Simulation summary

* ordered TiGe0.4Si0.6 [P2/m, no. 10], at a pressure of 4.5 GPa: r2SCAN volume 14.4 Å³ per atom
* Mg7S2Se2Te3 [R3m, no. 160], (11-20) biaxial strain, ε = -1.5%: PBEsol volume 27.5 Å³ per atom
* ordered AlP0.2Sb0.8 [R3m, no. 160], (0001) biaxial strain, ε = +0.5%: HSE06 volume 27.7 Å³ per atom
* BeCd6S7 [R3, no. 146]: PBEsol volume 22.7 Å³ per atom
* Ge3Sn3Se5Te [C2/m]: r2SCAN volume 25.6 Å³ per atom
* Ba6ZrO8 [Fm-3m, no. 225]: HSE06 volume 20.7 Å³ per atom
* Ag7Pb3 [C2/m, no. 12], at a pressure of 7.5 GPa: HSE06 volume 19.3 Å³ per atom
* CH3Cl [P21/c, no. 14]: LDA volume 10.6 Å³ per atom